First-principles data

| formula | symmetry | system | functional | result |
|---|---|---|---|---|
| K5Fe8Te10 | I4/m | - | r²SCAN | maximum local moment m$_{max}$ 3.23 μ_B; saturation magnetisation μ_0M_s 0.00 T; energy change from FM to the most stable non-FM ordering -133 meV per magnetic atom |
| KCuS$_{2}$ | Cmcm, no. 63 | - | r²SCAN | density 2.37 g/cm3; ΔE vs. competing phases 64 meV per atom; cohesive energy per atom 3.34 eV/atom |
| NaVMoO6 | P1 | - | r2SCAN+rVV10 | mean atomic volume 12 Å³ per atom |
| ZnSnO2 | Pca21 | gap: G0W0 | G₀W₀@r2SCAN | calculated smallest direct gap from G₀W₀, neglecting the electron–hole interaction 3.88 eV |
| NbMo$_{3}$N$_{2}$ | P4mm, no. 99 | - | GGA-PBEsol | mean atomic volume 12 Å³ per atom |
| Pr2MgSn4 | Pnma | wavelength: 633, thickness: 10 | GGA-PBEsol | b* value 2; chroma in the L*a*b* color space 2; solar absorptance α$_{s}$ (flat surface) 38 %; visible light transmission (VLT) at 10 nm film thickness 19 %; hyperbolic bandwidth 0.00 eV; reflectivity difference ΔR between polarisations at λ = 633 nm 5 points |
| Mo8BS16Br3 | P-3 | - | r2SCAN+rVV10 | mean atomic volume 20 Å³ per atom |
| ZnSc8Hf6N15 | C2/m | - | r2SCAN, for the best-conducting or the mean polarisation | energy ħω_pl of the lowest plasma resonance (highest-conductivity or mean polarisation) 2.04 eV |